First-principles data

HfO2/SiO2 on Si0.75Ge0.25(001) strained to Si, Ge atom (bonded to 3 Si at 2.40 to 2.48 Å; 2.0 Å from the defect's centre; 7.4 Å into the Si0.75Ge0.25 from the Si0.75Ge0.25/SiO2 interface at the channel's lower face) at a Si vacancy (charge -1; spin moment 1 μB; 7.3 Å into the Si0.75Ge0.25 from the Si0.75Ge0.25/SiO2 interface at the channel's upper face) in a stack / HSE06 ΔSCF (remark: atoms' shifts narrowly missed their lab check; one small model of the interface; the alloy is an ordered stand-in; the mean of any spin-split line) / Ge 2p core-level shift (CLS) referenced to the same atom in the defect-free cell -0.95 eV
quartz-type germanium(IV) oxide, H–N complex (H_i–N_O), charge 0, atom: Ge with 3 O at 1.76 Å and 1 N at 1.81 Å, 1.8 Å from the defect / HSE06 ΔSCF on r²SCAN geometries (remark: such values missed their lab check) / Ge 2p core-level binding energy shift from the defect-free crystal -0.27 eV
fully strained Si0.5Ge0.5 on Si(001), Ge atom (bonded to 2 Ge at 2.45 to 2.46 Å and 1 Si at 2.52 Å; 2.1 Å from the defect's centre; 6.3 Å into the Si0.5Ge0.5 from the interface) at a Ge vacancy (charge 0; 7.8 Å into the Si0.5Ge0.5 from the interface) in a stack / HSE06 ΔSCF (remark: atoms' shifts narrowly missed their lab check; one small model of the interface) / Ge 2p core-level shift (CLS) referenced to the same atom in the defect-free cell -0.06 eV
(001)Ge/HfO2 structure, Ge atom (bonded to 1 O at 1.86 Å, 1 Cl at 2.11 Å and 2 Ge at 2.45 to 2.49 Å; bonded to the added Cl; 0.8 Å into the Ge from the interface) at a Ge dangling bond (backed by two Ge and one O) with added Cl (charge 0; 0.1 Å into the amorphous HfO2 from the interface) in a stack / r²SCAN ΔSCF on HSE06 geometries (remark: atoms' shifts narrowly missed their lab check; one small model of the interface) / Ge 2p core-level shift (CLS) referenced to the same atom in the defect-free cell 0.34 eV